PBEsol run on ordered Zr0.5Hf0.5O2 (P-4m2) finished: unit-cell parameter a = 3.576 angstrom, unit cell dimension c = 5.172 angstrom
GW (G0W0@PBE) run on InGaAl4P4As2 (C2) finished: theoretical band-gap energy = 1.98 eV
B3LYP run on NaLi2Sb (P63mc) finished: theoretical band-gap energy = 2.07 eV
PBEsol run on CaRhO3 (Cmcm), N substituting for O (4-fold site), 5.56% N finished: N(E) within ~0.4 eV of EF = 0.492 states/eV per atom, degree of spin polarisation around EF = -6.47 %, net μ_spin per cell = 1.476 Bohr magnetons, maximum local spin moment = 0.211 Bohr magnetons
PBE+D3 run on InGaAlAs3, thin film exposing the (11-20) face, film thickness ~8 Å, plane indexed on the ordered lattice, N replacing the outermost As atoms finished: E_vac − E_CBM = 4.08 eV
PBE run on cubic diamond (C), (110) face, H-terminated 7.5 Å slab finished: E_vac − E_VBM = 3.20 eV
PBEsol run on ordered Sr0.5Ca0.5TiO3 (I-42m) finished: atomic volume = 11.4 Å³/atom
LDA run on Cu (Fm-3m), (110) surface, 18.9 Å film (remark: doubtful: it includes the strain energy of another functional's geometry) finished: γ_surf = 2.11 J/m2 [measured: Cu (Fm-3m): mean surface energy 1.67 J/m² (solid-vapour, used for boundary data at 1065 C)]
HSE06 run on zinc-blende BP (F-43m), (110) face, 8.0 Å thick film finished: theoretical band-gap energy = 1.41 eV [measured: bulk BP (F-43m): band gap 2.0 eV (298 K)]
PBE+D3(BJ) run on ordered GaTe0.5Se0.25S0.25 (P3m1) finished: unit-cell parameter a = 3.906 angstrom, unit cell dimension c = 16.00 angstrom
r²SCAN run on ordered Cd0.5Hg0.5Te (P3m1), Ga atom occupying a Hg lattice site (Ga_{Hg}), 1 of 9 replaced finished: unit-cell parameter a = 4.651 angstrom, unit cell dimension c = 7.560 angstrom, average nearest-neighbor distance at the 4-coordinate dopant site = 2.710 angstrom, lattice volume change on a per-atom basis = -0.117 %
PBE run on ordered WGe0.5Si0.5O4 (Pmmm), neutral Ge on the W site (Ge_{W}) (site 1 of 2), periodic cell with 36 atoms finished: N(E) within ~0.4 eV of EF = 0.233 states/eV per atom
r²SCAN run on ZrTa3Si2Ge2 (Fmmm) (remark: doubtful: it includes the strain energy of another functional's geometry) finished: mixing enthalpy with respect to Pmmm Zr2SiGe and Pmmm Ta2SiGe = 12.80 meV per atom
PBE+D3(BJ) run on B2SbP (P-4m2) finished: atomic volume = 14.3 Å³/atom
HSE06@PBE run on β-Si3N4 (P63/m), (0001) face, 5.9 Å thick film finished: E_vac − E_VBM = 7.04 eV
PBE run on Cd3F2BrCl3 (Fmm2) finished: atomic volume = 29.0 Å³/atom